formula & space group & functional & remark & mixing enthalpy with respect to C2/m V5Pt and C2/m V5Ni [meV atom⁻¹] \\
\hline
V10NiPt & P-1, no. 2 & r2SCAN meta-GGA & doubtful: the cell and its end members may not have kept one structure & -1.966 \\